{"compound": "O vacancy with added N near the interface of monoclinic HfO2(001) on amorphous SiO2", "system": "d = 0.2 Å from interface 1 into m-HfO2", "method": "HISS", "remark": "one site in one model; a metastable level in HSE06; includes a wider rearrangement of the stack; the same calculation in HSE06 missed its lab check", "+1/0 transition energy with respect to the valence-band top of monoclinic HfO2 [eV]": 3.44}